## bare (0001) face of ruthenium, reaction HfCp(NMe2)3 → Hf(C5H5)(NMe2)2* + NMe2* (HfCp(NMe2)3 = (cyclopentadienyl)tris(dimethylamido)hafnium) at a full inhibitor layer of thiophene (bound by thiophene → C4H4S*; 2.5 per nm²), 1.57 nm² cell, gas at 10 Pa
transition-state theory on optB88-vdW//r2SCAN+rVV10 results
remark: not checked against measurements; with estimated vibrations
log k (base 10, k in s⁻¹) for the surface reaction from the adsorbed state at 250 °C: -13.6